Computed values

1. GaCoPt2 (I4/mmm, No. 139): DFT-r2SCAN largest atomic moment 2.04 μB, magnetisation 0.46 T, size of the spin polarisation at Fermi level 6 %, lead of parallel spins over the best other order 95 meV per magnetic atom
2. Mg2CrAu (P4/mmm): DFT-r2SCAN largest atomic moment 3.24 μB, magnetisation 0.04 T, size of the spin polarisation at Fermi level 2 %
3. WVCoN4 (P2/m, No. 10): DFT-r2SCAN largest atomic moment 2.31 μB, magnetisation 0.00 T, size of the spin polarisation at Fermi level 0.00 %, lead of parallel spins over the best other order -43.3 meV per magnetic atom
4. Ta9Os7Cu2Na14O48 (R-3, No. 148): r²SCAN+U largest atomic moment 1.24 μB, magnetisation 0.04 T, size of the spin polarisation at Fermi level 34 %, lead of parallel spins over the best other order -141 meV per magnetic atom
5. PdRu2O4 (Pm): DFT-r2SCAN largest atomic moment 0.78 μB, magnetisation 0.02 T, size of the spin polarisation at Fermi level 11 %
6. Sc2Fe2Sr3As2O5 (I4/mmm, No. 139): DFT-r2SCAN largest atomic moment 2.95 μB, magnetisation 0.00 T, lead of parallel spins over the best other order -332.2 meV per magnetic atom
7. Mo3O5 (C2/c, No. 15): r²SCAN+U (remark: the magnetic order is undecided) largest atomic moment 1.61 μB, magnetisation 0.00 T
8. PtCo2Sc (R-3m, No. 166): DFT-r2SCAN (remark: the magnetic order is undecided) largest atomic moment 1.77 μB, magnetisation 0.00 T, size of the spin polarisation at Fermi level 0.00 %, lead of parallel spins over the best other order -2 meV per magnetic atom